{"formula": "Sm3Mg2In", "sg": "P-3m1", "xc": "phonons alone in r2SCAN, at 300 K", "conduction-electron mean free path at room temperature calculated with r2SCAN plus any correction for spin-orbit interaction [nm]": 1.8, "ρph(300 K) from r2SCAN with any SOC correction [μΩ cm]": 148.42}
{"formula": "ZrTiAs", "sg": "I4/mmm", "xc": "phonons alone in r2SCAN, at 300 K", "conduction-electron mean free path at room temperature calculated with r2SCAN plus any correction for spin-orbit interaction [nm]": 9.4, "intrinsic (phonon-limited) resistivity ρ at room temperature [μΩ cm]": 20.25}
{"formula": "Er2Mg2Ru", "sg": "I4/mmm", "xc": "phonons alone in r2SCAN, at 300 K", "conduction-electron mean free path at room temperature calculated with r2SCAN plus any correction for spin-orbit interaction [nm]": 14.5, "ρph(300 K) from r2SCAN with any SOC correction [μΩ cm]": 11.46}
{"formula": "Zr₁₀In₃Sb₃", "sg": "P6̄2m", "xc": "the Boltzmann equation for a metal (on r2SCAN's electron-phonon coupling, with PBEsol's spin-orbit correction)", "conduction-electron mean free path at room temperature calculated with r2SCAN plus any correction for spin-orbit interaction [nm]": 4.6, "ρph(300 K) from r2SCAN with any SOC correction [μΩ cm]": 74.18, "line resistivity at 8 nm linewidth and 300 K (square cross-section, r2SCAN with any spin-orbit coupling correction) [μΩ cm]": 54.4, "τ_Drude(300 K) [fs]": 13.2, "ρ_max/ρ_min over directions (r2SCAN, SOC-corrected where applicable)": 2.58, "phonon-limited resistivity at room temperature along the most conductive direction (r2SCAN, with any spin-orbit correction) [μΩ cm]": 43.93}
{"formula": "Sc₆CN₂", "sg": "C2/m", "xc": "phonons alone in r2SCAN, at 300 K", "conduction-electron mean free path at room temperature calculated with r2SCAN plus any correction for spin-orbit interaction [nm]": 6.4, "intrinsic (phonon-limited) resistivity ρ at room temperature [μΩ cm]": 31.64}
{"formula": "W₂AlB₂", "sg": "P4/mbm", "xc": "the Boltzmann equation for a metal (on r2SCAN's electron-phonon coupling, with PBEsol's spin-orbit correction)", "conduction-electron mean free path at room temperature calculated with r2SCAN plus any correction for spin-orbit interaction [nm]": 8.6, "ρph(300 K) from r2SCAN with any SOC correction [μΩ cm]": 16.41, "line resistivity at 8 nm linewidth and 300 K (square cross-section, r2SCAN with any spin-orbit coupling correction) [μΩ cm]": 19.0, "τ_Drude(300 K) [fs]": 14.8, "ρ_max/ρ_min over directions (r2SCAN, SOC-corrected where applicable)": 2.49, "phonon-limited resistivity at room temperature along the most conductive direction (r2SCAN, with any spin-orbit correction) [μΩ cm]": 9.86}
{"formula": "Sc₃Mg₂Pd₃", "sg": "P6₃/mcm", "xc": "phonons alone in r2SCAN, at 300 K", "conduction-electron mean free path at room temperature calculated with r2SCAN plus any correction for spin-orbit interaction [nm]": 2.8, "intrinsic (phonon-limited) resistivity ρ at room temperature [μΩ cm]": 72.10}
{"formula": "Hf₂TiC₃", "sg": "P3̄m1", "xc": "the Boltzmann equation for a metal (on r2SCAN's electron-phonon coupling, with PBEsol's spin-orbit correction)", "conduction-electron mean free path at room temperature calculated with r2SCAN plus any correction for spin-orbit interaction [nm]": 21.2, "intrinsic (phonon-limited) resistivity ρ at room temperature [μΩ cm]": 15.27, "line resistivity at 8 nm linewidth and 300 K (square cross-section, r2SCAN with any spin-orbit coupling correction) [μΩ cm]": 51.2, "Drude relaxation time at room temperature (r2SCAN, with any spin-orbit correction) [fs]": 25.7, "ρ_max/ρ_min over directions (r2SCAN, SOC-corrected where applicable)": 1.03, "phonon-limited resistivity at room temperature along the most conductive direction (r2SCAN, with any spin-orbit correction) [μΩ cm]": 14.93}
{"formula": "V₃Al₂C", "sg": "P4₁32", "xc": "phonons alone in r2SCAN, at 300 K", "conduction-electron mean free path at room temperature calculated with r2SCAN plus any correction for spin-orbit interaction [nm]": 2.7, "ρph(300 K) from r2SCAN with any SOC correction [μΩ cm]": 96.74}
{"formula": "Nb₃C", "sg": "Pmmn", "xc": "phonons alone in r2SCAN, at 300 K", "conduction-electron mean free path at room temperature calculated with r2SCAN plus any correction for spin-orbit interaction [nm]": 6.3, "intrinsic (phonon-limited) resistivity ρ at room temperature [μΩ cm]": 26.39}
{"formula": "Zr3Al", "sg": "Pm-3m", "xc": "phonons alone in r2SCAN, at 300 K", "conduction-electron mean free path at room temperature calculated with r2SCAN plus any correction for spin-orbit interaction [nm]": 4.3, "ρph(300 K) from r2SCAN with any SOC correction [μΩ cm]": 36.51}
{"formula": "MgZr₃O", "sg": "Cmcm", "xc": "phonons alone in r2SCAN, at 300 K", "conduction-electron mean free path at room temperature calculated with r2SCAN plus any correction for spin-orbit interaction [nm]": 3.9, "intrinsic (phonon-limited) resistivity ρ at room temperature [μΩ cm]": 53.20}